{"compound": "Si (elemental silicon)", "system": "substitutional Al atom next to a substitutional Al atom, charge -1, spin 1/2, about D3d symmetry, nucleus: Si with 3 Si at 2.34 to 2.35 Å and 1 Al at 2.40 Å, 2.4 Å from the atom with the most spin, mean of 6 alike", "method": "PBEsol on HSE06 geometries", "net spin on the atom (in its Voronoi cell) [electrons]": 0.028}